Calculated properties

rev-vdW-DF2 gives the band of the Si-O stretch of OH bonded to Si (mixed with the bend of OH bonded to Si; motion of the slab's own bonds; the lower in wavenumber of 2 such; 2 modes per cell) at the reacting site after the step O-Hf(C5H5)(OH)2* + H2O → O-Hf(OH)3* + CpH (earlier: HfCp(NMe2)3 binds at O-H and loses NMe2 as HNMe2, then H2O replaces the grafted group's NMe2 with OH, releasing HNMe2 (twice)) on hydroxylated (101) face of α-cristobalite SiO2 with 4.9 OH nm⁻² present as single silanols (simulation cell of 1.6 nm²) (remark: the product may have lower forms) an average bond length for the stretching mode of 1.641 Å.